- w-Zn₀.₆₇Mg₀.₃₃O with 8.33% S on the anion sublattice, zero pressure, one Zn₃₂Mg₁₆O₄₄S₄ SQS: HSE (remark: the same calculation in r2SCAN+rVV10 missed its lab check) ordinary component of the high-frequency dielectric tensor, E ⊥ c 3.52, optical dielectric constant along the c-axis 3.61
- wurtzite ZnO with cerium substituted on 2.08% of cation sites and a compensating cation-vacancy concentration of 2.08% of cation sites, zero pressure, one Zn₄₆CeO₄₈ SQS: LDA (remark: the same calculation in r2SCAN+rVV10 missed its lab check) ordinary component of the high-frequency dielectric tensor, E ⊥ c 5.07, optical dielectric constant along the c-axis 5.14
- wurtzite-type ZnO with sodium substituted on 16.7% and yttrium on 16.7% of the cation sites, zero pressure, one Zn₃₂Na₈Y₈O₄₈ SQS: r²SCAN+rVV10 (remark: this method missed its lab check) ordinary component of the high-frequency dielectric tensor, E ⊥ c 3.92, optical dielectric constant along the c-axis 3.96
- wurtzite-type AlN with indium substituted on 16.7% and lanthanum on 16.7% of the cation sites, zero pressure, one Al₃₂In₈La₈N₄₈ SQS: r²SCAN+rVV10 (remark: this method missed its lab check) ordinary component of the high-frequency dielectric tensor, E ⊥ c 5.55, optical dielectric constant along the c-axis 5.65